{"compound": "ZnAl3C3", "space_group": "R3m", "system": "neutral V_C defect (next to 3 Al and 3 Zn), cell size N_atoms = 28", "method": "GGA-PBEsol", "electronic density of states near the Fermi level (within about 0.4 eV) [states/eV per atom]": 0.236}
{"compound": "ZnCd3Te4", "space_group": "P-43m", "method": "PBE+D3", "formation energy referenced to the F-43m phases of CdTe and ZnTe [meV atom⁻¹]": 5.704}
{"compound": "CuPt-ordered Ga0.5Al0.5As", "space_group": "R3m", "system": "(11-20) slab, 10.0-Å-thick slab", "method": "revPBE+D3(BJ)", "ionization energy [eV]": 4.92}
{"compound": "CdI2-type FeBr2", "system": "isolated sheet, 2 layers thick", "method": "RPBE", "net magnetic moment μ [μB per atom]": 1.33}
{"compound": "ordered Hg0.5Zn0.5Te", "space_group": "R3m", "system": "(11-20) slab, 4.4-Å-thick slab", "method": "HSE", "theoretical band gap [eV]": 2.48}
{"compound": "TiNbCN", "space_group": "P-6m2", "method": "LDA", "electronic density of states near the Fermi level (within about 0.4 eV) [states/eV per atom]": 0.497}
{"compound": "DyAlO3", "space_group": "R-3c", "method": "GGA-PBE", "largest on-site spin moment [μB]": 4.900, "measured": "DyAlO3 (Pnma): ordered moment = 8.2 μB (for Dy, 1.5 K)"}
{"compound": "Mg2Cu", "space_group": "Fddd", "system": "(010) slab, 8.9-Å-thick slab", "method": "PET-MAD-S 1.6 (machine-learned potential)", "surface formation energy [J/m2]": 1.13}
{"compound": "ordered Ba0.75Sr0.25SnO3", "space_group": "Im-3m", "method": "SevenNet-l3i5 (machine-learned potential)", "E_form [eV/atom]": -2.18}
{"compound": "ordered Mg0.5Zn0.5O", "space_group": "P3m1", "system": "Ga_Zn defect (site 3 of 3), 1 out of 9", "method": "GGA-PBEsol", "remark": "doubtful", "energy of substitution [eV]": -0.27}
{"compound": "α-CaF2", "system": "neutral Cu_i defect, cell size N_atoms = 24", "method": "GGA-PBEsol", "net spin magnetic moment per cell [μB]": 1, "largest on-site spin moment [μB]": 0.277}
{"compound": "beta-PtI2", "space_group": "P2_1/c", "system": "(001) slab, 10.0-Å-thick slab", "method": "GGA-PBEsol", "average nearest-neighbour interatomic distance [Å]": 2.597, "slab thickness between the outermost nuclei [Å]": 10.18, "closest atom–atom distance [Å]": 2.577}
{"compound": "MoReS2Te2", "space_group": "Imm2", "system": "(110) slab, 10.0-Å-thick slab", "method": "GGA-PBEsol", "E_vac − E_CBM [eV]": 4.56}
{"compound": "Hf2TiN3", "space_group": "I4/mmm", "method": "GGA-PBE", "cell volume per atom [Å3/atom]": 11.1}
{"compound": "α-HFeO2", "system": "neutral V_H defect, cell size N_atoms = 32", "method": "GGA-PBE", "theoretical HOMO-LUMO gap [eV]": 0.053}
{"compound": "InGaSb2", "space_group": "C2", "method": "PET-MAD-S 1.6+D3(BJ) (machine-learned potential)", "VRH shear modulus G [GPa]": 24.61, "isotropic Young's modulus in the Voigt–Reuss–Hill (VRH) scheme [GPa]": 62.72, "Hill-averaged Poisson ratio": 0.275, "Vickers hardness (empirical model) [GPa]": 3.716}
{"compound": "Si2GeO6", "space_group": "C222", "method": "MACE-MPA-0 (machine-learned potential)", "cell volume per atom [Å3/atom]": 14.8}
{"compound": "InBNP", "space_group": "P3m1", "method": "HSE03", "theoretical band gap [eV]": 0.42}
{"compound": "YAlSi", "space_group": "Cmcm", "system": "neutral V_Si defect, 36-atom simulation cell, with respect to the elemental phases", "method": "LDA", "remark": "doubtful: it includes the strain energy of another functional's geometry", "ΔEf [eV]": 1.74}
{"compound": "SnGeSb2Te5", "space_group": "Cm", "method": "GGA-PBEsol", "lattice parameter a [Å]": 13.50, "lattice constant b [Å]": 6.099, "lattice parameter c [Å]": 9.497, "calculated density [g/cc]": 6.372, "average nearest-neighbour interatomic distance [Å]": 2.917, "conventional-cell β [deg]": 134.3, "measured": "SnGeSb2Te5 (trigonal, P-3m1): density = 6.46 g/cm³ (X-ray density)"}
{"compound": "SrCu2O3", "space_group": "Cmmm", "system": "neutral V_O defect (6-fold site), 36-atom simulation cell, with respect to the elemental phases", "method": "GGA-PBEsol", "ΔEf [eV]": 3.19}
{"compound": "monoclinic InGaO3", "space_group": "C2/m", "system": "(001) surface, 17.7 Å film", "method": "GGA-PBEsol", "ionization energy [eV]": 6.53}
{"compound": "TaAs", "space_group": "I4_1md", "system": "(110) slab, 3.6-Å-thick slab", "method": "MACE-MPA-0+D3(BJ) (machine-learned potential)", "surface formation energy [J/m2]": 2.08}
{"compound": "NiAuSn8", "space_group": "C222", "method": "GGA-PBE", "E_form [eV/atom]": -0.09}